MACE-MPA-0+D3(BJ) (machine-learned potential) gives the (110) surface of antifluorite Na2S (Fm-3m) (9.3 Å film) a specific surface energy of 0.64 J/m².